First-principles data

| crystal | functional | remark | result |
|---|---|---|---|
| adsorbed H atom on suspended monolayer GeS with the puckered, black-phosphorus-like structure | rev-vdW-DF2 | - | most stable charge with Fermi level in mid gap 1 e |
| the gas-phase dissociative electron attachment e⁻ + SiMe2(tBu) → SiMe(tBu)⁻ + CH3 | CCSD(T)//ωB97X-D3(BJ) | not checked against measurements | thermochemical threshold energy at 0 K 2.04 eV |